1. TiHfGeSi3(100) slab (space group C2, monoclinic), 6.4 Å thin film: SevenNet-l3i5 (machine-learned potential) surface formation energy 1.49 J/m^2
2. BaPd2SbBi (space group Pmm2), (010) surface, 7.3 Å film: PBEsol (remark: doubtful: it includes the strain energy of another functional's geometry) surface formation energy 0.86 J/m^2